When O vacancy near the amorphous HfO2/amorphous In3GaZn2O8 interface (distance to interface 2 = 3.9 Å, in a-In3GaZn2O8, In coordination number 4) is calculated with HSE (remark: one site in one model; one charge is only metastable; the glass itself may hold the carrier; the defect moves or rebonds away from this site; not converged with the cell's size; a lower structure may be missing; this method missed its lab check), the (+2/0) charge transition level above the VBM of amorphous In3GaZn2O8 is 2.98 eV, the energy from the +2/0 transition level up to the amorphous In3GaZn2O8 CBM is -0.71 eV, the (+2/0) charge transition level above the VBM of amorphous HfO2 is 3.09 eV and the energy from the +2/0 transition level up to the amorphous HfO2 CBM is 2.46 eV.
When O vacancy near the amorphous Al2O3/amorphous In3GaZn2O8 interface (at a depth of 0.4 Å in amorphous Al2O3 from interface 2, with 2 Al and 2 Zn nearest neighbors) is calculated with r²SCAN (remark: one site in one model; one charge is only metastable; a lower structure may be missing; the same calculation in HSE06 missed its lab check), the (+2/+1) charge transition level above the VBM of amorphous In3GaZn2O8 is 3.35 eV and the (+2/0) charge transition level above the VBM of amorphous In3GaZn2O8 is 2.34 eV.